HSE06 (partly with r2SCAN force constants) + T-matrix and Boltzmann transport gives the Gd_Ga defect in ZnInGaO4 (R3m) (ordered model, neutral, 1e20 defects/cm³, averaged over directions) (remark: the same calculation in r2SCAN missed its lab check; the real, disordered material conducts heat much less well) a lattice thermal conductivity at room temperature with defect scattering from the mass difference only of 22.3 W m-1 K-1 and a κ_lat at room temperature with the defect modeled as a pure force-constant perturbation of 22.4 W m-1 K-1.
r2SCAN + T-matrix and Boltzmann transport gives the Na_B defect in c-BAs (charge -2, Na relaxed off the site, like an interstitial beside a vacancy, no free-carrier scattering) (remark: this method missed its lab check on dopants that give free carriers; rough, as it's largely extrapolated to long waves) a lattice thermal conductivity at room temperature for a defect concentration of 1 × 10²¹ cm⁻³ of 34.2 W m-1 K-1.
PBEsol (partly with r2SCAN force constants) + T-matrix and Boltzmann transport predicts that Ni on Si's site in 4H-SiC (P63mc) (4H polytype, hexagonal (h) Si site, charge -2, 2 unpaired electrons, no free-carrier scattering, 1e20 defects/cm³, averaged over directions) (remark: the same calculation in r2SCAN missed its lab check on dopants that give free carriers; the defect's scattering is probably a little low; leaves out scattering by the defect's spin or reorientation; from a small supercell, whose images affect the defect strongly; the force constants are rough; sensitive to a small gap between the defect's levels) has a κ_lat at room temperature with the defect modeled as a pure force-constant perturbation of 80.3 W m-1 K-1.
r2SCAN + T-matrix and Boltzmann transport gives the Cu_i defect in α-Ga2O3 (R-3c) (charge +1, no free-carrier scattering, 1e20 defects/cm³, averaged over directions) (remark: this method missed its lab check on dopants that give free carriers; the defect's scattering is probably a little low; rough, as an atom is too loosely held to be harmonic) a κ_L (300 K, massless defect, IFC perturbation only) of 12.7 W m-1 K-1.
r2SCAN + T-matrix and Boltzmann transport gives the Ca_C defect in C (Fd-3m) (neutral) (remark: this method missed its lab check; rough, as it's largely extrapolated to long waves; rough, as its electronic state depends on the k-points; sensitive to a small gap between the defect's levels) a lattice thermal conductivity at room temperature for a defect concentration of 1 × 10²¹ cm⁻³ of 157 W m-1 K-1.
PBEsol (partly with r2SCAN force constants) + T-matrix and Boltzmann transport gives the As_N defect in beta-Si3N4 (6h N site, charge -2, As relaxed off the site, no free-carrier scattering, 1e20 defects/cm³) (remark: the same calculation in r2SCAN missed its lab check on dopants that give free carriers; the defect's scattering is probably a little low; may not be converged in the phonon mesh; this method makes the pure crystal's conductivity far too high) a phonon thermal conductivity normal to the c-axis at room temperature of 43.6 W m-1 K-1 and a phonon thermal conductivity parallel to the c-axis at room temperature of 68.4 W m-1 K-1.
HSE06 (partly with r2SCAN force constants) + T-matrix and Boltzmann transport predicts that the B_i defect in zincite (ZnO) (charge +3, no free-carrier scattering, 1e20 defects/cm³) (remark: the same calculation in r2SCAN missed its lab check on dopants that give free carriers; the defect's scattering is probably a little low; rough, as an atom is too loosely held to be harmonic) has a phonon thermal conductivity normal to the c-axis at room temperature of 17.9 W m-1 K-1 and a phonon thermal conductivity parallel to the c-axis at room temperature of 18.3 W m-1 K-1.
PBEsol (partly with r2SCAN force constants) + T-matrix and Boltzmann transport gives Li on In's site in bixbyite In2O3 (Ia-3) (C2-symmetric In site, charge +1, 1 unpaired electron, no free-carrier scattering) (remark: the same calculation in r2SCAN missed its lab check on dopants that give free carriers; the defect's scattering is probably a little low; leaves out scattering by the defect's spin or reorientation) a κ_ph (T = 300 K, n_def = 1 × 10¹⁷ cm⁻³) of 12.8 W m-1 K-1, a lattice component of the thermal conductivity at room temperature with 1 × 10¹⁸ defects per cm³ of 12.7 W m-1 K-1, a lattice thermal conductivity at room temperature for a defect concentration of 1 × 10¹⁹ cm⁻³ of 12.1 W m-1 K-1 and a 300 K lattice thermal conductivity at a defect density of 1E20 cm-3 of 8.98 W m-1 K-1.
PBEsol (partly with r2SCAN force constants) + T-matrix and Boltzmann transport gives the Ta_i defect in zinc-blende GaAs (charge +2, 3 unpaired electrons, no free-carrier scattering, 1e20 defects/cm³) (remark: the same calculation in r2SCAN missed its lab check on dopants that give free carriers; the defect's scattering is probably a little low; leaves out scattering by the defect's spin or reorientation) a lattice thermal conductivity κ_L at room temperature for a boundary mean free path of 20 nm of 4.33 W m-1 K-1, a lattice thermal conductivity κ_L at room temperature for a boundary mean free path of 100 nm of 7.76 W m-1 K-1 and a lattice thermal conductivity κ_L at room temperature for a boundary mean free path of 1000 nm of 12.6 W m-1 K-1.
r2SCAN + T-matrix and Boltzmann transport gives the Fe_Zn defect in ZnTe (F-43m) (neutral, 4 unpaired electrons) (remark: this method missed its lab check; leaves out scattering by the defect's spin or reorientation) a κ_ph (T = 300 K, n_def = 1 × 10¹⁷ cm⁻³) of 18.1 W m-1 K-1, a lattice component of the thermal conductivity at room temperature with 1 × 10¹⁸ defects per cm³ of 18.1 W m-1 K-1, a lattice thermal conductivity at room temperature for a defect concentration of 1 × 10¹⁹ cm⁻³ of 18.0 W m-1 K-1, a 300 K lattice thermal conductivity at a defect density of 1E20 cm-3 of 17.0 W m-1 K-1 and a lattice thermal conductivity at room temperature for a defect concentration of 1 × 10²¹ cm⁻³ of 12.2 W m-1 K-1.
PBEsol (partly with r2SCAN force constants) + T-matrix and Boltzmann transport gives the B_P defect in zinc-blende InP (neutral, 2 unpaired electrons, 1e20 defects/cm³) (remark: the same calculation in r2SCAN missed its lab check; leaves out scattering by the defect's spin or reorientation; rough, as its electronic state depends on the k-points; sensitive to a small gap between the defect's levels) a lattice thermal conductivity at room temperature with defect scattering from the mass difference only of 48.0 W m-1 K-1 and a κ_lat at room temperature with the defect modeled as a pure force-constant perturbation of 21.2 W m-1 K-1.